r²SCAN with HSE06 band edges run on monoclinic Ca3Al2As4 [C2/c, monoclinic], Al on the As site (AlAs), site 8f at 0.11 0.33 0.48, in the growth that favours it most (remark: further charges may be stable) finished: defect formation energy at the valence band maximum (q = +2) = 2.02 eV, defect formation energy at the valence band maximum (q = +1) = 2.06 eV, defect formation energy at the valence band maximum (q = 0) = 2.53 eV, defect formation energy at the valence band maximum (q = -1) = 2.99 eV, defect formation energy at the valence band maximum (q = -2) = 4.16 eV
r²SCAN+rVV10 with HSE06 band edges run on La3Cu3Bi4 [I-43d], Mg on Cu's site, in the growth that favours it most finished: defect formation energy at the valence band maximum (q = +1) = 0.90 eV, defect formation energy at the valence band maximum (q = 0) = 1.43 eV